First-principles data

| Crystal | Symmetry | Theory | Total magnetic moment per atom [μB/atom] |
|---|---|---|---|
| BaGa$_2$H$_2$ | P$\bar{3}$m1 | r2SCAN+rVV10 | 0.00 |
| TlI-type SnS | - | optB86b-vdW | 0.00 |
| Na$_5$SnTe | P4/mmm | r²SCAN | 0.00 |
| ZrSi2 | Cmcm | PBEsol | 0.00 |
| Pa3Ni3Sn4 | I-43d | r²SCAN | 0.00 |
| ScSiS | P4/nmm | PBEsol | 0.00 |
| Rb$_2$CaAu$_2$H$_2$ | I4/mmm | r²SCAN | 0.00 |
| Rb$_2$HgTe$_2$ | Ibam | r²SCAN | 0.00 |
| Rb3ZrF7 | P4/mbm | r²SCAN | 0.00 |
| Na$_6$OS$_2$ | P$\bar{6}$2m | r²SCAN | 0.00 |
| MoB$_2$ | P6$_3$/mmc | r²SCAN | 0.00 |
| MgF$_2$ | I4$_1$/amd | r2SCAN+rVV10 | 0.00 |
| Ti$_2$O$_3$F | Amm2 | r2SCAN+rVV10 | 0.17 |
| ZnTiWO$_6$ | R3 | r²SCAN | 0.00 |
| Li3Ag2H2 | R-3m | vdW-DF3-opt2 | 0.00 |
| KTlCl$_2$ | Fm$\bar{3}$m | r²SCAN | 0.00 |
| Lu$_2$Ru | I4/mmm | PBEsol | 0.00 |
| ThCo$_2$B$_2$ | I4/mmm | r²SCAN | 0.00 |
| BiCdO$_2$Br | Cmcm | HSE06 | 0.00 |
| KPd$_3$HgS$_2$ | R$\bar{3}$m | r²SCAN | 0.00 |
| tetragonal PbTiO$_3$ | P4mm | PBEsol | 0.00 |
| V$_2$IrB$_2$ | P4/mbm | PBEsol | 0.00 |
| BaSb2O4 | P21/m | r²SCAN | 0.00 |
| YSc2Se3I3 | Pmmn | r2SCAN+rVV10 | 0.00 |
| ReBe$_3$ | Pm$\bar{3}$m | r²SCAN | 0.00 |
| CsSrHTe | P$\bar{6}$m2 | r²SCAN | 0.00 |
| AuPb$_2$ | Pa$\bar{3}$ | r²SCAN | 0.00 |
| Na$_2$SrZrF$_8$ | I422 | r²SCAN | 0.00 |
| CuHgS$_2$ | I$\bar{4}$2d | r²SCAN | 0.00 |
| RbAlO$_2$ | I$\bar{4}$2d | r2SCAN+rVV10 | 0.00 |
| SrThN$_2$ | R$\bar{3}$m | r2SCAN+rVV10 | 0.00 |
| NbFeP | Pnma | r²SCAN | 0.00 |